First-principles data

Pt impurity in vanadium(III) nitride (VN) in P-6m2, no. 187 (rich limits from the elemental reference phases or the onset of spontaneous vacancy formation, neglecting secondary compound phases) was studied in RPBE on r²SCAN geometries (remark: the same calculation in r2SCAN missed its lab check; this route is in doubt), where its equilibrium activation energy of diffusion by V vacancies, from its most stable site (V-rich) equals 5.96 eV and its equilibrium activation energy of diffusion by V vacancies, from its most stable site (N-rich) equals 4.02 eV.
Within optB86b-vdW on r²SCAN geometries, Be impurity in divanadium nitride (V2N) in P-31m, no. 162 (rich limits from the elemental reference phases or the onset of spontaneous vacancy formation, neglecting secondary compound phases) (remark: the same calculation in r2SCAN missed its lab check; this route is in doubt) is found to have an equilibrium activation energy of diffusion by V vacancies, from its most stable site (V-rich) of 5.20 eV and an equilibrium activation energy of diffusion by V vacancies, from its most stable site (N-rich) of 3.31 eV.